Simulation summary

Crystal  Space group  Functional  Computed VBM–CBM gap [eV]  measured
Cs2BaF4  Pbca  HSE06  7.18  -
monoclinic arsenic trisulfide  -  HSE06  2.96  band gap 2.5 eV (monoclinic)
Pu2RuAg  P4/mmm  PBE  0.00  -
Ba2BiScO6  Fm-3m  HSE06  3.55  -